Simulation summary

We ran RPBE on a single Cu adatom on Co(0001) with Al in a quarter of its top layer (remark: the added element's arrangement is assumed) and found that its d(ad–Co), shortest, most stable site is 2.44 angstrom, its height above the topmost atom of the clean surface at the most stable adsorption site is 1.64 angstrom, its Bader charge at the most stable site is -0.01 e and its absolute value of the Hirshfeld-projected spin moment on the adatom, most stable site is 0.10 Bohr magnetons.